First-principles data

MoNb3Ti4N4 (space group I4mm, no. 107) / HSEsol (remark: doubtful: the cell and its end members may not have kept one structure) / energy of mixing ΔE_mix (reference states: TiMoN and TiNbN, both in space group P4/nmm): 80.67 meV/atom